DFT results

Compound	Case	Method	Remark	Bader charge of C (ground state) [e]	Bader charge of C (with the core hole, counting its charge) [e]	Adsorbate's gain of Bader electrons with the core hole (which overstates the charge transfer)
hydroxylated α-cristobalite SiO$_{2}$(101) (single silanols, 4.9 OH/nm²)	C atom (in C8H13HfO; bonded to 3 H and O) of the adsorbed product of the step O-H* + Hf(MeCp)2Me(OMe) → O-Hf(MeCp)Me(OMe)* + MeCpH, adsorption density 0.61 nm⁻²	r2SCAN on r2SCAN+rVV10 geometries	the product may have lower forms	0.49	-0.53	0.07